DFT results

Compound & Symmetry & Method & Result \\
\hline
Na2TlCeI6 & R3 & r2SCAN+U & Ce atomic magnetic moment μ(Ce) 1.03 μ_B \\
BaNi$_5$ & P6/mmm & r2SCAN meta-GGA & Ba atomic magnetic moment μ(Ba) -0.06 μ_B \\